PBEsol run on Pt (platinum) [Fm-3m, cubic] (remark: doubtful) finished: density of states within about 0.4 eV of the Fermi energy = 1.552 states/eV per atom
PBE run on TaW2MoN4 [P-3m1], Bi substituting for Ta, 1 in 4 finished: density of states within about 0.4 eV of the Fermi energy = 0.440 states/eV per atom
PBE run on CaF2-type cobalt disilicide, manganese on the cobalt site (Mn_{Co}), substitution level 1/8 finished: density of states within about 0.4 eV of the Fermi energy = 0.425 states/eV per atom, near-EF spin polarization = -6.55 %, total magnetization of the cell = 1.624 μ_B, largest single-site spin moment (m_max) = 1.294 μ_B
rVV10 run on ScTaMo4 [F-43m, cubic] finished: density of states within about 0.4 eV of the Fermi energy = 0.583 states/eV per atom
LDA run on A15 V3Co finished: density of states within about 0.4 eV of the Fermi energy = 0.993 states/eV per atom
PBE run on WIr3O8 [Immm], neutral O vacancy (site 3 of 3), 24-atom cell finished: density of states within about 0.4 eV of the Fermi energy = 0.481 states/eV per atom
PBEsol run on Fe2AlB2 [Cmmm, orthorhombic], carbon on the boron site (C_{B}), with 25% carbon finished: density of states within about 0.4 eV of the Fermi energy = 0.489 states/eV per atom, near-EF spin polarization = -26.42 %, total magnetization of the cell = 4.871 μ_B, largest single-site spin moment (m_max) = 1.261 μ_B
LAK run on δ′-niobium(III) nitride finished: density of states within about 0.4 eV of the Fermi energy = 0.169 states/eV per atom
PBE run on AgAl3 [P4/mmm, tetragonal], gallium on the aluminum site (Ga_{Al}) (next to 4 Ag and 8 Al), biaxial ε∥ = -1% on (001), doping level 1/24 finished: density of states within about 0.4 eV of the Fermi energy = 0.322 states/eV per atom
PBE run on SrCaIr3O8 [R3m, rhombohedral] finished: density of states within about 0.4 eV of the Fermi energy = 0.468 states/eV per atom
r2SCAN run on SrNi2As2 [I4/mmm, tetragonal], neutral arsenic vacancy (V_{As}), 25-atom supercell, +3% in-plane biaxial strain, (001)-oriented in the ordered crystal's frame finished: density of states within about 0.4 eV of the Fermi energy = 0.548 states/eV per atom
r2SCAN run on Pb3Ge8Si3 [Cm] finished: density of states within about 0.4 eV of the Fermi energy = 0.112 states/eV per atom